Computed values

DFT-r2SCAN run on amorphous InGaZnO_x (In/Ga/Zn molar ratio 3/1/1), In atom (bonded to 6 O; 3.82 Å from the defect) at interstitial H (charge +1; as a hydroxyl; nearest metals Ga at 2.4 Å, Zn at 2.7 Å, Zn at 2.8 Å, Zn at 2.9 Å and Ga at 3.0 Å) (remark: such values missed their lab check, which had only other elements; a learned potential made the glass) finished: QCC C_Q for In-115 = 199 MHz, ηQ = 0.52
DD-r2SCAN run on beta-Si₃N₄, substitutional O impurity at the N site adjacent to a substitutional C impurity at the N site (ON–CN), most favourable atomic arrangement for each defect charge (remark: the pair may not be bound; the supercell may bias an open shell's anisotropy; not checked against measurements) finished: change in formation energy per unit tensile biaxial strain in the (001) plane for charge state +1 with the Fermi level at the valence band maximum = -50 meV/%, lowest slope of formation energy vs. tensile strain among defect orientations, uniaxial stress along [100], charge +1, Fermi level at the valence band maximum = -31 meV/%, maximum strain derivative of the defect formation energy over orientations, uniaxial tension along [100], charge state +1, Fermi level at the VBM = 7 meV/%
transition-state theory on PBEsol run on a single Cu adatom on Ru(0001) with Mg in a quarter of its top layer (remark: not checked against measurements; the added element's arrangement is assumed) finished: single-path hopping rate in the most favorable direction at 25 °C = 9.5 s⁻¹, single-path hopping rate in the most favorable direction at 100 °C = 1900 s⁻¹, single-path hopping rate in the most favorable direction at 250 °C = 830000 s⁻¹, single-path hopping rate in the most favorable direction at 400 °C = 2.4e+07 s⁻¹
HSE06-D3(BJ)//r2SCAN+rVV10 run on hydrogen-terminated (100) surface of Si₀.₅Ge₀.₅ (2×1 reconstruction, one H per dimer atom), reaction Si-H* + MoO2Cl2 → Si-MoO2Cl* + HCl (ligand exchange on a hydrogen-ended surface), lateral cell area of 1.22 nm² (remark: not checked against measurements; one random arrangement of the alloy) finished: activation barrier from the adsorbed state = 1.21 eV, saddle-point energy relative to the separated reactants = 0.55 eV, reverse activation energy from the adsorbed products = 0.62 eV, overall energy barrier including desorption (largest rise from any state to a later one) = 1.21 eV